First-principles data

Nb (Fddd), at 9 GPa by r2SCAN => DOS near EF (about ±0.2 eV) 1.015 states/eV per atom, average Fermi velocity 6.052 10⁵ m/s
InGa2As2P (Cm) by HSE06 => unit cell dimension a 7.034 angstrom, unit-cell parameter b 4.066 angstrom, c-axis length 10.01 angstrom, density 5.046 g cm⁻³, mean nearest-neighbor separation 2.469 angstrom, mean interatomic distance between gallium and its 4 nearest neighbouring atoms 2.463 angstrom